DFT results

Crystal	Symmetry	System	Functional	Remark	Result
HfTa2Pt2S10	C2/m	at 3 GPa	r²SCAN+D3(BJ)	-	volume 18.8 Å³ per atom
Ga2BP2As	I-4m2, tetragonal	-	PBEsol	-	elastic Debye temperature 466.6 K; hole mass (harmonic mean over directions) 0.203 m_e
Ta-Pd compound Ta3Pd2	I4/mmm, tetragonal	+3% biaxial strain in the (100) plane	HSE06	-	calculated band gap 0.00 eV
Li2O	Pnma	at 8 GPa	PBEsol	doubtful: two programs disagree under PBEsol	electron effective mass 0.90 electron masses
magnesium mercury cadmium telluride (MgHgCdTe3)	P3m1, trigonal	-	PET-OMAD-S (machine-learned potential)	-	elastic constant C44 8.37 GPa; Poisson's ratio (Hill average) 0.376; longitudinal speed of sound in a polycrystal 2.979 km/s; transverse speed of sound in a polycrystal 1.329 km/s; elastic Debye temperature 137.7 K
rubidium lead telluride (RbPbTe2)	I4/mcm, tetragonal	-	r2SCAN	-	density 5.905 g/cm³; mean distance to the nearest neighbour 3.226 Å; lattice constant a 8.961 Å; lattice constant c 7.674 Å; mean distance from the Pb site to its 4 nearest neighbours 3.037 Å
Cu-Au-Zn compound Cu3AuZn	C2/c, monoclinic	-	r2SCAN	-	density 11.44 g/cm³; mean distance to the nearest neighbour 2.597 Å; lattice constant a 4.574 Å; lattice constant b 13.32 Å; lattice constant c 4.577 Å; β of the conventional cell 109.4 °
Zr4Co7Ge6	Im-3m	-	PBEsol	-	density of states within about 0.4 eV of the Fermi level 0.555 states/eV per atom
potassium thallium gold iodide (KTlAu2I4)	I222, orthorhombic	-3.6% biaxial strain in the (010) plane	HSE06	-	calculated smallest direct gap 3.522 eV; energy relative to the unstrained cell 3.744 meV/atom; mean in-plane stress, positive in tension -0.462 GPa
tungsten cobalt nickel germanide (WCoNi2Ge2)	P4mm, tetragonal	-	PET-OMat-S (machine-learned potential)	-	bulk modulus 178 GPa
ZrRuMnAl	F-43m	-	MACE-MPA-0 (machine-learned potential)	-	bulk modulus 145 GPa
V-Ta compound V4Ta5	I4/mmm, tetragonal	on the lattice of V4W5	GAM	-	density of states within about 0.2 eV of the Fermi level 1.399 states/eV per atom